trigonal SnHf₄S₅Se₅ [No. 156] was studied in r2SCAN+D3(BJ), where its directional harmonic mean hole mass ⟨1/mh*⟩⁻¹ equals 0.286 m_0.